Simulation summary

1. reduction half-reaction of [TeO₂(OH)₄]²⁻ in aqueous solution, [TeO₂(OH)₄]²⁻ + 2 H⁺ + 2 e⁻ → [TeO₃]²⁻ + 3 H₂O: ωB97M-V/SMD//B3LYP-D4 with 12 explicit outer waters plus a DLPNO-CCSD(T) correction found without them (remark: the method's mean absolute error on like measurements is 0.08 V) E° vs SHE 1.06 V
2. the aqueous half-reaction [Cu(C5HF6O2)(H2O)4]⁺ + e⁻ ⇌ [Cu(C5HF6O2)(H2O)2] + 2 H2O, ligand, in any protonation state: hexafluoroacetylacetonate: r²SCAN-D4/SMD//B3LYP-D4 with no outer waters and a literature proton hydration energy (remark: the same calculation in ωB97M-V/SMD missed its lab check; the method's mean absolute error on like measurements is 0.26 V) E° vs SHE 0.09 V